{"compound": "Th4Ge3Sb(201) surface", "space_group": "Cmmm", "method": "r2SCAN", "γ_surf [J m⁻²]": 0.85}